Simulation summary

At the rev-vdW-DF2 level, a sheet of Pt2SSe2Te [P21] (4 layers) shows a calculated energy gap of 0.20 eV. According to optB88-vdW, L12 TiIr3 [Pm-3m] has a ΔH_f of -0.73 eV atom⁻¹.